Computed values

HSE06 + spin-orbit coupling run on Ba2Mg(BO3)2 [R-3m], holes finished: absolute Seebeck coefficient S(T = 300 K) at doping level N = 1e+18 cm⁻³ = 569 uV/K, absolute Seebeck coefficient S(T = 300 K) at doping level N = 1e+19 cm⁻³ = 372 uV/K, absolute Seebeck coefficient S(T = 300 K) at doping level N = 1e+20 cm⁻³ = 186 uV/K, absolute Seebeck coefficient S(T = 300 K) at doping level N = 1e+21 cm⁻³ = 56 uV/K
HSE06 + spin-orbit coupling run on MoSe8W3 [P-6m2], valence-band holes finished: absolute Seebeck coefficient S(T = 300 K) at doping level N = 1e+18 cm⁻³ = 520 uV/K, absolute Seebeck coefficient S(T = 300 K) at doping level N = 1e+19 cm⁻³ = 326 uV/K, absolute Seebeck coefficient S(T = 300 K) at doping level N = 1e+20 cm⁻³ = 156 uV/K, absolute Seebeck coefficient S(T = 300 K) at doping level N = 1e+21 cm⁻³ = 29 uV/K
r2SCAN + spin-orbit coupling run on HgSe3Zn2 [Cc], valence-band holes (remark: The undoped crystal's own electrons and holes change the coefficient by 10 μV/K or more up to 10¹⁸ per cm³ at 900 K, and the second set's often at heavier doping and lower temperature too. Those values hang on the gap, and on giving electrons and holes the same relaxation time. r2SCAN usually makes a gap too narrow. HSE06 gives these bands a gap of 1.32 eV) finished: absolute Seebeck coefficient S(T = 300 K) at doping level N = 1e+18 cm⁻³ = 488 uV/K, absolute Seebeck coefficient S(T = 300 K) at doping level N = 1e+19 cm⁻³ = 296 uV/K, absolute Seebeck coefficient S(T = 300 K) at doping level N = 1e+20 cm⁻³ = 131 uV/K, absolute Seebeck coefficient S(T = 300 K) at doping level N = 1e+21 cm⁻³ = 49 uV/K
HSE06 + spin-orbit coupling run on ZnTiTeO6 [P-31c], electrons finished: absolute Seebeck coefficient S(T = 300 K) at doping level N = 1e+18 cm⁻³ = -553 uV/K, absolute Seebeck coefficient S(T = 300 K) at doping level N = 1e+19 cm⁻³ = -358 uV/K, absolute Seebeck coefficient S(T = 300 K) at doping level N = 1e+20 cm⁻³ = -181 uV/K, absolute Seebeck coefficient S(T = 300 K) at doping level N = 1e+21 cm⁻³ = -43 uV/K
HSE06 + spin-orbit coupling run on HfMg2O4 [C2/m], valence-band holes finished: absolute Seebeck coefficient S(T = 300 K) at doping level N = 1e+18 cm⁻³ = 549 uV/K, absolute Seebeck coefficient S(T = 300 K) at doping level N = 1e+19 cm⁻³ = 353 uV/K, absolute Seebeck coefficient S(T = 300 K) at doping level N = 1e+20 cm⁻³ = 171 uV/K, absolute Seebeck coefficient S(T = 300 K) at doping level N = 1e+21 cm⁻³ = 73 uV/K
r2SCAN + spin-orbit coupling run on cubic Ca2Sn [Fm-3m], valence-band holes (remark: The undoped crystal's own electrons and holes change the coefficient by 10 μV/K or more up to 10¹⁸ per cm³ at 600 K and up to 10²⁰ at 900 K, and the second set's often at heavier doping and lower temperature too. Those values, of which some even have their sign reversed, hang on the gap, and on giving electrons and holes the same relaxation time. r2SCAN usually makes a gap too narrow. HSE06 gives these bands a gap of 0.93 eV) finished: absolute Seebeck coefficient S(T = 300 K) at doping level N = 1e+18 cm⁻³ = 700 uV/K, absolute Seebeck coefficient S(T = 300 K) at doping level N = 1e+19 cm⁻³ = 502 uV/K, absolute Seebeck coefficient S(T = 300 K) at doping level N = 1e+20 cm⁻³ = 313 uV/K, absolute Seebeck coefficient S(T = 300 K) at doping level N = 1e+21 cm⁻³ = 174 uV/K
r2SCAN + spin-orbit coupling run on Ca2ZnPN [P21/m], electrons (remark: The undoped crystal's own electrons and holes change the coefficient by 10 μV/K or more up to 10¹⁸ per cm³ at 900 K, and the second set's often at heavier doping and lower temperature too. Those values hang on the gap, and on giving electrons and holes the same relaxation time. r2SCAN usually makes a gap too narrow. HSE06 gives these bands a gap of 1.69 eV) finished: absolute Seebeck coefficient S(T = 300 K) at doping level N = 1e+18 cm⁻³ = -620 uV/K, absolute Seebeck coefficient S(T = 300 K) at doping level N = 1e+19 cm⁻³ = -422 uV/K, absolute Seebeck coefficient S(T = 300 K) at doping level N = 1e+20 cm⁻³ = -231 uV/K, absolute Seebeck coefficient S(T = 300 K) at doping level N = 1e+21 cm⁻³ = -81 uV/K
r2SCAN + spin-orbit coupling run on baddeleyite-type HfO2, electrons in the conduction band finished: absolute Seebeck coefficient S(T = 300 K) at doping level N = 1e+18 cm⁻³ = -577 uV/K, absolute Seebeck coefficient S(T = 300 K) at doping level N = 1e+19 cm⁻³ = -380 uV/K, absolute Seebeck coefficient S(T = 300 K) at doping level N = 1e+20 cm⁻³ = -194 uV/K, absolute Seebeck coefficient S(T = 300 K) at doping level N = 1e+21 cm⁻³ = -67 uV/K